Simulation summary

RPBE gives lattice diffusion of Ti in Mo (remark: the same calculation in r2SCAN missed its lab check) an energy of substitutional Ti relative to the lowest-energy Ti configuration there of 0.00 eV and an energy of the Ti_Mo–v_Mo pair above the most favourable Ti configuration there of 2.77 eV. LAK on r²SCAN geometries predicts that a Zn atom (with a share of the trapped electrons; neighbours O at 2.05, 2.08, 2.18 and 2.42 Å; nearest metal Zn at 2.65 Å; 1.62 Å from the defect) at an O vacancy with one H 2.4 Å away (charge -1; as H on metal; the missing O was bonded to 4 Zn; the metals nearest to the vacant site are Zn at 1.6 Å, Zn at 1.6 Å, Zn at 1.8 Å, Zn at 2.3 Å and Zn at 3.2 Å) in gallium zinc oxide (amorphous, 1 Ga per 5 Zn) (remark: such values missed their lab check; a learned potential made the glass; the structure isn't a minimum in HSE06; it may ionize in a larger cell; metals trap two of the electrons, and in HSE06 such forms are almost never as stable as charge +1) has a ⁶⁷Zn NQCC (C_Q) of 20.0 MHz and a η (EFG) of 0.07.